First-principles data

| compound | symmetry | theory | result | experiment |
|---|---|---|---|---|
| tetragonal MgCdZnPbS4 | I-4 | r2SCAN | hole mass (harmonic mean over directions) 0.895 m_e | - |
| bcc Si | Im-3m | r2SCAN | calculated band gap 0.00 eV | Si (diamond structure, Fd-3m): band gap = 1.12 eV |